HSE06+D3 predicts that Pb2CdI6 [P-31m] (at 3 GPa) has a computed band gap of 2.6 eV.
LDA gives cubic PtAl₃ [Pm3̄m] a formation energy of -0.5 eV/atom.
PET-OMAD-S (machine-learned potential) gives hexagonal TaMoRu₃Ir₃ [P6̄m2] a shear modulus (Hill average) of 159.7 GPa, a Young's modulus (Hill average) of 409.2 GPa, an elastic constant C11 of 526.3 GPa, an elastic constant C12 of 211.0 GPa, an elastic constant C13 of 182.3 GPa and an elastic constant C33 of 600.8 GPa.
GGA-PBEsol gives orthorhombic Sc₂HfSe₄ [Cmmm] a lowest optical phonon at the zone centre (negative if imaginary) of 71.04 cm⁻¹.
PET-MAD-S 1.6 (machine-learned potential) gives Ge2Si3 [R3m] (remark: without LO-TO splitting) a highest zone-center phonon frequency of 490 cm-1.
LDA gives BaHOBr [P3m1] a computed band gap of 3.6 eV.
vdW-DF-cx gives Tl2Pb2S3 [C2/m] (-2% biaxial strain in the (001) plane) a volume of 28 Å³/atom.
HSEsol+SOC gives tetragonal Pt₃In [I4/mmm] a density of states within about 0.2 eV of the Fermi level of 0.409 states/eV per atom.
r²SCAN gives LuAg2In [Fm-3m] a density of states within about 0.2 eV of the Fermi level of 0.322 states/eV per atom, a mean Fermi velocity of 8.027 10⁵ m/s, a Drude plasma energy (mean over directions) of 5.145 eV and a resistivity times mean free path, ρλ (mean over directions) of 15.91 10⁻¹⁶ Ω m².
MACE-MPA-0+D3(BJ) (machine-learned potential) gives trigonal CaVZnF₆ [P312] a bulk modulus of 81 GPa.
GGA-PBEsol gives monoclinic TlHfS₂Cl [P2₁/m] (uniaxially strained by +3% along [010]) an energy relative to the unstrained cell of 5.502 meV/atom and a uniaxial stress, positive in tension of 2.277 GPa.
PET-OMAD-S (machine-learned potential) predicts that Ba4Zn2SbAsBi2 [Cm] has a lowest optical phonon at the zone centre (negative if imaginary) of 36.74 cm⁻¹.
r²SCAN+D3(BJ)-ATM predicts that MgVN2 [R-3m] has a volume of 9 Å³/atom.
GGA-PBEsol predicts that tetragonal HfNbC₂ [P4/mmm] has a computed band gap of 0.0 eV.
GGA-PBEsol predicts that tetragonal PdPtNi₈ [P4/m] has a volume of 11 Å³/atom.
B1WC gives orthorhombic CuInO₂ [Pna2₁] a computed smallest direct gap of 1.074 eV.
HSE06 gives orthorhombic Co₅Si [Amm2] (remark: doubtful: this method may have relaxed the cell to another structure than the given one) a density of states within about 0.4 eV of the Fermi level of 0.301 states/eV per atom and a spin polarisation near the Fermi level of -34.40 %.
rev-vdW-DF2 predicts that monoclinic Ba₂InAl₃ [Cm] (remark: doubtful: it includes the strain energy of another functional's geometry) has a formation energy of -0.4 eV/atom.
rVV10 gives monoclinic HfSnSe₄ [P2/m] a formation energy of -0.7 eV/atom.
N12 gives orthorhombic AlB₂P₂As [Imm2] a computed smallest direct gap of 0.333 eV.
HISS gives cubic Cu₆In₂N [Fm3̄m] a computed band gap of 0.0 eV.
LDA gives cubic MgTiPtIr [F4̄3m] a density of states within about 0.2 eV of the Fermi level of 0.708 states/eV per atom and a mean Fermi velocity of 4.058 10⁵ m/s.
GGA-PBEsol predicts that ZrNiCu4 [F-43m] has a Poisson's ratio (Hill average) of 0.325, a longitudinal speed of sound in a polycrystal of 5.447 km/s, a transverse speed of sound in a polycrystal of 2.775 km/s and an elastic Debye temperature of 396.1 K.
HISS predicts that orthorhombic HfWSi [Pnma] has a volume of 16 Å³/atom.